Compound; Symmetry; System; Theory; Result
inverse spinel SnZn2O4; #74; Zn self-interstitial (Zn_{i}); the study of a defect (r2SCAN, against HSE06's band edges); "formation energy of the defect with the Fermi level at mid-gap, under growth conditions that favour it -0.29 eV; midgap interstitial formation energy E_form relative to the elemental phase -0.76 eV"
monoclinic B4C; #8; Mo dopant on a B site (Mo_{B}); the study of a defect (r2SCAN, against HSE06's band edges); formation energy of the defect with the Fermi level at mid-gap, under growth conditions that favour it 6.21 eV
trigonal CdMg4Se5; #156; Sb dopant on a Se site (Sb_{Se}); the study of a defect (r2SCAN+rVV10, against HSE06's band edges); formation energy of the defect with the Fermi level at mid-gap, under growth conditions that favour it 1.54 eV
Cd4ZnS5; R3m; Bi on S's site; the study of a defect (r2SCAN, against HSE06's band edges); formation energy of the defect with the Fermi level at mid-gap, under growth conditions that favour it 1.24 eV
monoclinic HgAg2SiSe3S; #8; interstitial Ni atom (Ni_{i}); the study of a defect (r2SCAN+rVV10, against HSE06's band edges); "formation energy of the defect with the Fermi level at mid-gap, under growth conditions that favour it 1.18 eV; midgap interstitial formation energy E_form relative to the elemental phase 0.76 eV"
BeSiAsP; Cc; Zn on Si's site; the study of a defect (r2SCAN, against HSE06's band edges); formation energy of the defect with the Fermi level at mid-gap, under growth conditions that favour it 1.05 eV
α-TaBiO4; -; Zr dopant on a Ta site (Zr_{Ta}); the study of a defect (r2SCAN, against HSE06's band edges); formation energy of the defect with the Fermi level at mid-gap, under growth conditions that favour it 0.18 eV
Cu2ZnSiTe3S; Cm; Cu on Zn's site; the study of a defect (r2SCAN, against HSE06's band edges); "formation energy of the defect with the Fermi level at mid-gap, under growth conditions that favour it -0.23 eV; formation energy of the defect on its preferred site (Fermi level at midgap, most favourable chemical potentials) -0.23 eV"
orthorhombic AsS; #60; interstitial Cu atom (Cu_{i}); the study of a defect (r2SCAN+rVV10, against HSE06's band edges); "formation energy of the defect with the Fermi level at mid-gap, under growth conditions that favour it 0.78 eV; midgap interstitial formation energy E_form relative to the elemental phase 0.28 eV"
Ca4Bi6O13; Amm2; interstitial Ru; the study of a defect (r2SCAN, against HSE06's band edges); "formation energy of the defect with the Fermi level at mid-gap, under growth conditions that favour it 2.09 eV; mid-gap formation enthalpy ΔHf of the Ru interstitial (Δμ_Ru = 0 relative to the element) 2.09 eV"
orthorhombic ZrBi2O5; #62; Ni dopant on a Bi site (Ni_{Bi}); the study of a defect (r2SCAN, against HSE06's band edges); formation energy of the defect with the Fermi level at mid-gap, under growth conditions that favour it 0.37 eV
rhombohedral In4CdAs4Se; #160; interstitial Cu atom (Cu_{i}); the study of a defect (r2SCAN+rVV10, against HSE06's band edges); "formation energy of the defect with the Fermi level at mid-gap, under growth conditions that favour it 0.65 eV; midgap interstitial formation energy E_form relative to the elemental phase 0.65 eV"
Ga8SbAs7; F-43m; interstitial Co; the study of a defect (r2SCAN, against HSE06's band edges); "formation energy of the defect with the Fermi level at mid-gap, under growth conditions that favour it 1.83 eV; midgap interstitial formation energy E_form relative to the elemental phase 1.76 eV"
tetragonal AlAsO4; #82; Be dopant on an Al site (Be_{Al}); the study of a defect (r2SCAN+rVV10, against HSE06's band edges, with one trapped carrier's self-interaction removed); formation energy of the defect with the Fermi level at mid-gap, under growth conditions that favour it 1.21 eV
orthorhombic MoBi2O6; #41; interstitial Si atom (Si_{i}); the study of a defect (r2SCAN, against HSE06's band edges, with one trapped carrier's self-interaction removed); "formation energy of the defect with the Fermi level at mid-gap, under growth conditions that favour it -0.19 eV; midgap interstitial formation energy E_form relative to the elemental phase -4.62 eV"
K3InAs2; Ibam; interstitial H; the study of a defect (r2SCAN+rVV10, against HSE06's band edges); formation energy of the defect with the Fermi level at mid-gap, under growth conditions that favour it 0.87 eV
triclinic Cu3Ag3P2S8; #1; vanadium dopant on an Ag site; the study of a defect (r2SCAN, against HSE06's band edges); formation energy of the defect with the Fermi level at mid-gap, under growth conditions that favour it 2.44 eV
orthorhombic Sn3GeO8; #71; interstitial H atom (H_{i}); the study of a defect (r2SCAN, against HSE06's band edges); formation energy of the defect with the Fermi level at mid-gap, under growth conditions that favour it -0.41 eV
SnSe5; C2/m; interstitial Br; the study of a defect (r2SCAN+rVV10, against HSE06's band edges); "formation energy of the defect with the Fermi level at mid-gap, under growth conditions that favour it 0.31 eV; midgap interstitial formation energy E_form relative to the elemental phase -0.77 eV"
trigonal Bi2BaO6; #162; interstitial Au atom (Au_{i}); the study of a defect (r2SCAN, against HSE06's band edges); "formation energy of the defect with the Fermi level at mid-gap, under growth conditions that favour it 0.58 eV; mid-gap formation enthalpy ΔHf of the Au interstitial (Δμ_Au = 0 relative to the element) -0.13 eV"
rhombohedral TiMgN2; #166; Li dopant on a Mg site (Li_{Mg}); the study of a defect (r2SCAN, against HSE06's band edges); formation energy of the defect with the Fermi level at mid-gap, under growth conditions that favour it 0.81 eV
tetragonal CdMgS2; #115; Ag dopant on a Cd site (Ag_{Cd}); the study of a defect (r2SCAN, against HSE06's band edges, with one trapped carrier's self-interaction removed); formation energy of the defect with the Fermi level at mid-gap, under growth conditions that favour it 0.60 eV
triclinic Sb8Se9S3; #2; interstitial Co atom (Co_{i}); the study of a defect (r2SCAN+rVV10, against HSE06's band edges); "formation energy of the defect with the Fermi level at mid-gap, under growth conditions that favour it 1.41 eV; midgap interstitial formation energy E_form relative to the elemental phase 0.75 eV"
tetragonal AgBS2; #122; Bi dopant on a S site (Bi_{S}); the study of a defect (r2SCAN, against HSE06's band edges); formation energy of the defect with the Fermi level at mid-gap, under growth conditions that favour it 3.24 eV
trigonal Bi4As2S3; #164; interstitial H atom (H_{i}); the study of a defect (r2SCAN+rVV10, against HSE06's band edges); formation energy of the defect with the Fermi level at mid-gap, under growth conditions that favour it 0.67 eV
Ir3Si5; P21/c; interstitial Br; the study of a defect (r2SCAN, against HSE06's band edges); "formation energy of the defect with the Fermi level at mid-gap, under growth conditions that favour it 5.76 eV; midgap interstitial formation energy E_form relative to the elemental phase 4.68 eV"
monoclinic HgAg2SiTe2Se2; #5; interstitial O atom (O_{i}); the study of a defect (r2SCAN+rVV10, against HSE06's band edges); "formation energy of the defect with the Fermi level at mid-gap, under growth conditions that favour it 1.91 eV; midgap interstitial formation energy E_form relative to the elemental phase -2.16 eV"
rhombohedral SnBaF6; #148; Ga dopant on a Sn site (Ga_{Sn}); the study of a defect (r2SCAN, against HSE06's band edges, with one trapped carrier's self-interaction removed); formation energy of the defect with the Fermi level at mid-gap, under growth conditions that favour it -0.05 eV
monoclinic SnZnCu2Te2Se2; #5; interstitial Fe atom (Fe_{i}); the study of a defect (r2SCAN+rVV10, against HSE06's band edges); "formation energy of the defect with the Fermi level at mid-gap, under growth conditions that favour it 1.77 eV; midgap interstitial formation energy E_form relative to the elemental phase 1.45 eV"
rhombohedral ZrBa4O6; #167; missing O atom (V_{O}); the study of a defect (r2SCAN, against HSE06's band edges); formation energy of the defect with the Fermi level at mid-gap, under growth conditions that favour it -0.97 eV
monoclinic Al2Ge2O7; #15; interstitial Mg atom (Mg_{i}); the study of a defect (r2SCAN, against HSE06's band edges); "formation energy of the defect with the Fermi level at mid-gap, under growth conditions that favour it 1.11 eV; midgap interstitial formation energy E_form relative to the elemental phase -2.46 eV"
monoclinic Zn2CdS3; #9; missing Zn atom (V_{Zn}); the study of a defect (r2SCAN, against HSE06's band edges, with one trapped carrier's self-interaction removed); formation energy of the defect with the Fermi level at mid-gap, under growth conditions that favour it 1.62 eV